Crystal; Space group; Case; Theory; Result
orthorhombic Sn6Ni3Co3Mg; Cmm2; (001) in-plane biaxial strain of +0.8%; DFT (PBE); "density of states within about 0.4 eV of the Fermi level 0.587 states/eV per atom; spin polarisation near the Fermi level -8.50 %; largest spin moment on one atom 0.661 μB"
trigonal ZrNbC2; P3m1; -; WC; density of states within about 0.4 eV of the Fermi level 0.312 states/eV per atom
orthorhombic AuCoMn2P2; Pmn21; -; revPBE; "density of states within about 0.4 eV of the Fermi level 0.662 states/eV per atom; spin polarisation near the Fermi level -5.32 %; largest spin moment on one atom 3.549 μB"
La3Ir8Ag; R3m; -; DFT (PBEsol); density of states within about 0.4 eV of the Fermi level 0.757 states/eV per atom